Computed values

HSEsol predicts that Sn<sub>8</sub>Pb<sub>7</sub>AgTe<sub>16</sub> (P1, triclinic) has an atomic volume of 31.8 Å³/atom. HSE06 gives CrInCaS<sub>4</sub> (Imma, orthorhombic) a calculated E<sub>g</sub>^dir of 2.58 eV and a calculated E<sub>g</sub>^SOC of 2.58 eV. r2SCAN gives trinickel nitride (P6<sub>3</sub>22, hexagonal) a modulus of rigidity (G) of 79 GPa and a Young's modulus of 213 GPa. HSE06 gives ordered In<sub>0.5</sub>Ga<sub>0.5</sub>N (Pmc2<sub>1</sub>, orthorhombic) a HSE06 Fermi surface complexity factor for electrons of 0.9, a smallest principal electron effective mass (HSE06) of 0.14 m0, a HSE06 electron effective mass along the heaviest direction of 0.15 m0, a min[E<sub>CB2</sub>(k) − E<sub>CB1</sub>(k)] for k near the CBM (HSE06) of 2.85 eV, an assured electron Fermi-surface complexity factor N<sub>v</sub>*K* at the HSE06 level of 0.9 and an assured DOS mass m<sub>d</sub>* for electrons from HSE06 of 0.14 m0. r2SCAN+rVV10 predicts that AuO (C2/m, monoclinic) has a modulus of rigidity (G) of 15 GPa and a Young's modulus of 41 GPa. r2SCAN+U predicts that FeTiSbO6 (P42nm) has a bulk modulus B<sub>0</sub> of 215 GPa. r2SCAN gives HgPb3 (P4/mmm) a total magnetic moment per atom of 0.00 Bohr magnetons per atom. r2SCAN+rVV10 gives a neutral Vac<sub>Se</sub> center in V<sub>2</sub>ZrSe<sub>4</sub> (C2/m, monoclinic) (Se-rich) a formation enthalpy of 4.02 eV.